[MACE-MPA-0 (machine-learned potential)] InTe (indium(II) telluride), two-dimensional structure: in-plane ⟨Y_2D⟩ = 16.40 N/m